Computed values

| Compound | System | Method | Remark | Harmonic normal-mode frequency [cm^-1] |
|---|---|---|---|---|
| Q³ α-cristobalite SiO2(101) surface (4.9 SiOH nm⁻²) | band of the O-H stretch of OH bonded to Ge (one mode per cell) at the reacting site after the step Ge-O-H* + HfCl4 → Ge-O-HfCl3* + HCl (earlier: GeCl4 binds at O-H and loses Cl as HCl, then H2O replaces the grafted group's Cl with OH, releasing HCl (three times)), computational cell 1.6 nm² in area | PBEsol | such values missed their lab check in r2SCAN+rVV10; the product may have lower forms | 3646 |